{"formula": "Co2Sn2Ge", "sg": "P-3m1", "xc": "r2SCAN meta-GGA", "heat of formation [eV atom⁻¹]": 0.03}
{"formula": "Sr2CrOsO6", "sg": "P-3m1", "xc": "r2SCAN+U", "heat of formation [eV atom⁻¹]": -2.45}
{"formula": "Ca2CuSe3", "sg": "P21/c", "xc": "r2SCAN meta-GGA", "heat of formation [eV atom⁻¹]": -1.48}
{"formula": "Gd3Y13O23", "sg": "P1", "xc": "r2SCAN meta-GGA", "heat of formation [eV atom⁻¹]": -3.76}
{"formula": "Mn7OF18", "sg": "P-1", "xc": "r2SCAN+U+rVV10", "heat of formation [eV atom⁻¹]": -2.56}
{"formula": "Ni5H4", "sg": "R-3m", "xc": "r2SCAN meta-GGA", "heat of formation [eV atom⁻¹]": 0.01}
{"formula": "TbTiVN4", "sg": "Pna21", "xc": "r2SCAN meta-GGA", "heat of formation [eV atom⁻¹]": -1.40}
{"formula": "Zr8CrCo15", "sg": "R-3m", "xc": "r2SCAN meta-GGA", "heat of formation [eV atom⁻¹]": -0.20}